## Co(iPr-amd)2 adsorbed on Si-terminated CoSi2(111) precovered with 6.1 Co per nm², 1.49 nm² cell, iPr-amd: N,N'-diisopropylacetamidinate
optB88-vdW//rev-vdW-DF2 results
remark: the same calculation in rev-vdW-DF2 missed its lab check on clean surfaces; the program warned about an electronic state
adsorbate binding energy (negative = attractive): -4.06 eV

## N₂O adsorbate on Rh(111) with an existing adlayer of 1.9 C5H4Me per nm², supercell area of 1.57 nm²
optB88-vdW//rev-vdW-DF2 results
remark: the same calculation in rev-vdW-DF2 missed its lab check on clean surfaces
adsorbate binding energy (negative = attractive): -0.92 eV

## MoOBr₂ adsorbed on Si-terminated Mo₃Si(110) precovered with 11.8 O per nm², supercell area of 1.35 nm²
RPBE//rev-vdW-DF2 results
remark: the same calculation in rev-vdW-DF2 missed its lab check on clean surfaces; the surface itself rearranges; the layer rearranges into a higher form than its reference, and a lower one may exist; the layer has a lower arrangement that the search missed
adsorbate binding energy (negative = attractive): -0.57 eV
adsorption energy penalty vs. the clean surface (positive = weaker binding): 1.79 eV

## Mo(C₆H₆)₂ on Si-terminated tetragonal MoSi₂(112) in the presence of preadsorbed iodine (4.8 × 10¹⁴ atoms/cm²), supercell area of 1.65 nm²
RPBE//rev-vdW-DF2 results
remark: the same calculation in rev-vdW-DF2 missed its lab check on clean surfaces; includes a transfer of charge that depends on the cell, and is probably overstated
adsorbate binding energy (negative = attractive): -0.46 eV
adsorption energy penalty vs. the clean surface (positive = weaker binding): -0.64 eV

## N* on a-Ta₂O₅, OH density 4.7 nm⁻², adsorbate surface density 0.79 × 10¹⁸ m⁻²
rev-vdW-DF2//r2SCAN+rVV10 results
remark: not checked against measurements; one small patch, and a learned potential made the glass; the surface is metastable, as it has a lower form; a bond of the surface opens
electronic adsorption energy ΔE_ads, exothermic negative: -1.89 eV
ΔE_ads relative to ½ N₂(g): 3.27 eV

## Ti(CH3)Cl3 adsorbed on Al-terminated γ-TiAl(110) precovered with 17.5 Al per nm², supercell area of 1.37 nm²
RPBE//rev-vdW-DF2 results
remark: the same calculation in rev-vdW-DF2 missed its lab check on clean surfaces
adsorbate binding energy (negative = attractive): 0.23 eV

## CH₃(ads) on PF₃-precovered Ir(111) with a PF₃ areal density of 2.9 × 10^14 cm⁻², supercell area of 1.03 nm²
rev-vdW-DF2 results
remark: this method missed its lab check on clean surfaces
adsorbate binding energy (negative = attractive): -2.26 eV
adsorption energy penalty vs. the clean surface (positive = weaker binding): -0.04 eV

## SiH(CH₃)₃ adsorbed on F-precovered Ru(0001) with 11.8 F atoms per nm², supercell area of 1.02 nm²
optB88-vdW//rev-vdW-DF2 results
remark: the same calculation in rev-vdW-DF2 missed its lab check on clean surfaces
adsorbate binding energy (negative = attractive): -1.03 eV